compound	space group	system	functional	remark	highest zone-center phonon frequency [cm-1]
Mg₂HgSnSe₄	Pmm2	-	MACE-MPA-0 (machine-learned potential)	without LO-TO splitting	196
Ca₂Pt₂Ga	Immm	-	PET-OMat-S (machine-learned potential)	without LO-TO splitting	212
nickel disilicide (NiSi₂)	Fm3̄m	+1.5% isotropic strain within the (001) plane	GFN1-xTB (tight binding)	without LO-TO splitting	230
NiCuSn₂	P2₁/m	-	PET-OMat-S (machine-learned potential)	without LO-TO splitting	209
Hf2Cr	C2/m	-	PET-OMat-S (machine-learned potential)	without LO-TO splitting	240
Sn₃SeTe₂	P3̄m1	+1% axial strain in the [0001] direction	vdW-DF3-opt2	without LO-TO splitting	141
Re₅Ni	P4/mmm	-	PET-OMat-S (machine-learned potential)	without LO-TO splitting	217
InGa3NAs3	P3m1	-	PET-OMat-S (machine-learned potential)	without LO-TO splitting	490
HfNbLiCuSn₄	Pmm2	-	PET-OMat-S (machine-learned potential)	without LO-TO splitting	427
TiWAl₆	C2/m	-	MACE-MPA-0 (machine-learned potential)	without LO-TO splitting	350
HgF	I4/mmm	at 1.5 GPa	PET-OMat-S+D3(BJ) (machine-learned potential)	without LO-TO splitting	321
beta-brass (CuZn)	Pm3̄m	-	PET-OMat-S (machine-learned potential)	without LO-TO splitting	195
Mn₄Al	I4/m	-	PET-OMat-S (machine-learned potential)	without LO-TO splitting	391
Cu₄PbSiS₄Se₂	Cm	-	PET-MAD-S 1.6 (machine-learned potential)	without LO-TO splitting	452
TiCo	Pm3̄m	-	LDA	not the ground state; doubtful; without LO-TO splitting	230
Mn₁₄FeSn	Amm2	-	SevenNet-0 (machine-learned potential)	without LO-TO splitting	310